Computed values

Within DFT (r2SCAN), Al2GaCu [P4/mmm] is found to have a resistivity × MFP, worst axis of 8.82 ×10⁻¹⁶ Ω m².
Zn6Rh2Mn [C2/m] was studied in DFT (r2SCAN), where its resistivity × MFP, worst axis equals 24.7 ×10⁻¹⁶ Ω m².
LaPd9Au3 [C2/m] was studied in DFT (r2SCAN), where its resistivity × MFP, worst axis equals 19.6 ×10⁻¹⁶ Ω m².
Within DFT (r2SCAN), Al4Cu [I4/m] is found to have a resistivity × MFP, worst axis of 7.70 ×10⁻¹⁶ Ω m².
ScTi2Ir3 [P4/mmm] was studied in DFT (r2SCAN), where its resistivity × MFP, worst axis equals 17.2 ×10⁻¹⁶ Ω m².
Al5NiMg [P4/mmm] was studied in DFT (r2SCAN), where its resistivity × MFP, worst axis equals 13.2 ×10⁻¹⁶ Ω m².
Hf2RhAu [P4/mmm] was studied in DFT (r2SCAN), where its resistivity × MFP, worst axis equals 17.1 ×10⁻¹⁶ Ω m².
Within r2SCAN+rVV10, Sr2AlSnSe5 [Cmc21] is found to have a resistivity × MFP, worst axis of 86.5 ×10⁻¹⁶ Ω m².
Zn6AuPt5 [Cmmm] was studied in DFT (r2SCAN), where its resistivity × MFP, worst axis equals 16.0 ×10⁻¹⁶ Ω m².
Within DFT (r2SCAN), Ag2CuZr [Pmm2] is found to have a resistivity × MFP, worst axis of 33.1 ×10⁻¹⁶ Ω m².
Within DFT (r2SCAN), Mn4YP2 [P4_2/mnm] is found to have a resistivity × MFP, worst axis of 32.6 ×10⁻¹⁶ Ω m².
RuZr2 [Cmcm] was studied in DFT (r2SCAN), where its resistivity × MFP, worst axis equals 19.4 ×10⁻¹⁶ Ω m².
In6Ag6Ba [Immm] was studied in DFT (r2SCAN), where its resistivity × MFP, worst axis equals 23.6 ×10⁻¹⁶ Ω m².
Within DFT (r2SCAN), Ga3Pd12Nb [P4/mmm] is found to have a resistivity × MFP, worst axis of 26.2 ×10⁻¹⁶ Ω m².
Within DFT (r2SCAN), YTiP [Pnma] is found to have a resistivity × MFP, worst axis of 273 ×10⁻¹⁶ Ω m².
Within DFT (r2SCAN), Ir2MnHf4 [R-3m] is found to have a resistivity × MFP, worst axis of 15.9 ×10⁻¹⁶ Ω m².